Simulation summary

compound; symmetry; functional; remark; energy of mixing from Hf2TaTe6 and Zr2TaTe6 in the C2/m structure [meV/atom]
HfTaTe6Zr; Cm, monoclinic; SCAN+rVV10; doubtful: it includes the strain energy of another functional's geometry; -0.416